Computed values

## NaSbO$_{2}$ (sodium metaantimonite) in P4mm, (110) biaxial strain, ε = -1%
GW (G0W0 from LDA) results
computed band gap: 2.08 eV

## Ir2Pd in I4/mmm
DFT-PBE results
lattice constant a: 2.755 Å
lattice constant c: 11.69 Å
density: 18.38 g/cm³
mean distance to the nearest neighbour: 2.691 Å
shortest distance from Ir to its first shell of neighbours: 2.659 Å
longest distance from Ir to its first shell of neighbours: 2.804 Å

## Pt$_{3}$NiTe$_{4}$ (platinum nickel telluride) in R3m
rev-vdW-DF2 results
volume: 22.3 Å³/atom

## InBAsSb in R3m
DFT (LDA) results
lowest optical phonon at the zone centre (negative if imaginary): 53.79 cm⁻¹

## Bi$_{2}$S$_{3}$ (bismuth sulphide) in Pnma, with the lattice vectors of Bi$_{2}$Se$_{3}$
SCAN results
computed smallest direct gap: 1.510 eV

## CsCl-type AlRu
AM05 results
density of states within about 0.2 eV of the Fermi level: 0.774 states/eV per atom
mean Fermi velocity: 5.696 10⁵ m/s

## zinc blende copper monobromide, (001) biaxial strain, ε = +3%
rev-vdW-DF2 results
energy relative to the unstrained cell: 3.395 meV/atom
mean in-plane stress, positive in tension: 0.792 GPa

## L12 Au$_{3}$Cu, uniaxially strained by +2% along [001]
PET-OMAD-S (machine-learned potential) results
energy relative to the unstrained cell: 1.426 meV/atom
uniaxial stress, positive in tension: 1.513 GPa

## CaBe2CS in P3m1, +1.2% biaxial strain in the (0001) plane
DFT-PBE results
static dielectric constant: 15.0

## SnGe$_{3}$Si$_{8}$ in P3m1
SevenNet-l3i5 (machine-learned potential) results
shear modulus (Hill average): 38.59 GPa
Young's modulus (Hill average): 98.73 GPa
elastic constant C11: 130.0 GPa
elastic constant C12: 50.09 GPa
elastic constant C13: 43.72 GPa
elastic constant C33: 135.3 GPa

## FeSe, sheet, +3% biaxial strain in its plane
DFT-PBE results
remark: doubtful
work function: 4.50 eV

## CsCl-type LaZn, (111) biaxial strain, ε = -3%
DFT-PBE results
lowest optical phonon at the zone centre (negative if imaginary): 107.0 cm⁻¹

## ordered Zr$_{0.25}$Hf$_{0.75}$O$_{2}$ in Cmmm
DFT-PBE results
volume: 12.8 Å³/atom

## Bi$_{2}$FeAlO$_{6}$ (bismuth iron aluminum oxide) in R3, (0001) biaxial strain, ε = +3%
vdW-DF-cx results
remark: not the ground state
net magnetic moment: 0.50 μB/atom

## TaCo$_{2}$ intermetallic in Fd-3m
EAM (force field) results
remark: without LO-TO splitting
highest zone-center phonon frequency: 424 cm-1

## Zr$_{2}$Sn$_{3}$S$_{5}$Se$_{5}$ in P3m1
RPBE results
mean electron effective mass: 0.65 m_e